Computed values

The reaction Ta-N + CH3OH → Ta-OCH3 + H-N of one molecule with one Ta-N bond in amorphous Ta3N5 (at one 2.04 Å bond picked as typical, with the attacked Ta bonded to 6 N, and the leaving N to 4 Ta at angles of 99°, 112° and 127° to the bond, in the product) was studied in r²SCAN+rVV10 (remark: a learned potential made the glass; other bonds change too; the molecule splits at another bond first; the attacked bond doesn't fully break), where its interatomic distance from the attacked Ta center to the leaving-group N equals 2.13 Å, its distance between the attacked Ta and the O of the molecule equals 2.17 Å, its interatomic distance between the reacting molecule's O and the migrating H equals 3.16 Å and its distance between the leaving N and the transferred H equals 1.05 Å.